First-principles data

- tetragonal CuCsF$_{3}$ [I4/mcm], $\mathrm{V_{Cu}}$[0] defect, 30-atom cell: LDA density of states within about 0.4 eV of the Fermi level 0.285 states/eV per atom
- tetragonal IrV, $\mathrm{As_{Ir}}$ defect, 1 in 16: MS-PBEl (remark: doubtful: it includes the strain energy of another functional's geometry) substitution energy 0.50 eV